When LiAgLuBiTe₄ (P2/m) is calculated with AM05, the excess enthalpy over a mechanical mixture of P2/m Li$_2$LuBiTe$_4$ and P2/m Ag$_2$LuBiTe$_4$ is -14.28 meV per atom.